Calculated properties

| Compound | Symmetry | Theory | Result |
|---|---|---|---|
| BaSrMgWO$_{6}$ | F-43m | r2SCAN | first moment of the normalized barium partial phonon density of states 121 1/cm; first moment of the normalized strontium partial phonon density of states 101 1/cm; first moment of the normalized magnesium partial phonon density of states 328 1/cm; first moment of the normalized tungsten partial phonon density of states 197 1/cm; first moment of the normalized oxygen partial phonon density of states 416 1/cm |
| Ba$_{5}$V$_{3}$O$_{12}$Cl apatite | - | r2SCAN | first moment of the normalized barium partial phonon density of states 98 1/cm; first moment of the normalized vanadium partial phonon density of states 423 1/cm; first moment of the normalized oxygen partial phonon density of states 401 1/cm; first moment of the normalized chlorine partial phonon density of states 141 1/cm |
| sodium strontium rhodium oxide (NaSr$_{3}$RhO$_{6}$) | R-3c | r2SCAN | average phonon frequency 285 1/cm; T$_{D}$ derived from the average phonon frequency 547 K; widest phononic band gap 0 1/cm; E$_{ZPE}$ 53.0 meV/atom; specific heat c$_{v}$ at 298 K 0.474 J/g·K |
| Sr$_{4}$NF$_{5}$ | Immm | r2SCAN | first moment of the normalized strontium partial phonon density of states 142 1/cm; first moment of the normalized nitrogen partial phonon density of states 351 1/cm; first moment of the normalized fluorine partial phonon density of states 230 1/cm |
| gadolinium zirconium oxide (Gd$_{4}$Zr$_{3}$O$_{12}$) | P-1 | r2SCAN | first moment of the normalized gadolinium partial phonon density of states 142 1/cm; first moment of the normalized zirconium partial phonon density of states 219 1/cm; first moment of the normalized oxygen partial phonon density of states 412 1/cm |
| LiVPO$_{4}$ | Cmcm | r2SCAN+U | first moment of the normalized lithium partial phonon density of states 379 1/cm; first moment of the normalized vanadium partial phonon density of states 253 1/cm; first moment of the normalized phosphorus partial phonon density of states 647 1/cm; first moment of the normalized oxygen partial phonon density of states 521 1/cm |
| KPF$_{6}$ | R-3 | r2SCAN | first moment of the normalized potassium partial phonon density of states 107 1/cm; first moment of the normalized phosphorus partial phonon density of states 623 1/cm; first moment of the normalized fluorine partial phonon density of states 385 1/cm |
| BaPt2O6 | P-31m | r2SCAN | average phonon frequency 349 1/cm; T$_{D}$ derived from the average phonon frequency 670 K; widest phononic band gap 144 1/cm; E$_{ZPE}$ 65.0 meV/atom; specific heat c$_{v}$ at 298 K 0.275 J/g·K |
| neodymium orthoferrite (NdFeO$_{3}$) | - | r2SCAN+U | first moment of the normalized neodymium partial phonon density of states 135 1/cm; first moment of the normalized iron partial phonon density of states 258 1/cm; first moment of the normalized oxygen partial phonon density of states 401 1/cm |
| MoNi$_{4}$ intermetallic | I4/m | r2SCAN | first moment of the normalized molybdenum partial phonon density of states 186 1/cm; first moment of the normalized nickel partial phonon density of states 205 1/cm |
| Magnéli phase V$_{3}$O$_{5}$ | P2/c | r2SCAN+U | first moment of the normalized vanadium partial phonon density of states 299 1/cm; first moment of the normalized oxygen partial phonon density of states 445 1/cm |
| LaCr(PO4)2 | P-3 | r2SCAN+U | first moment of the normalized lanthanum partial phonon density of states 103 1/cm; first moment of the normalized chromium partial phonon density of states 334 1/cm; first moment of the normalized phosphorus partial phonon density of states 651 1/cm; first moment of the normalized oxygen partial phonon density of states 515 1/cm |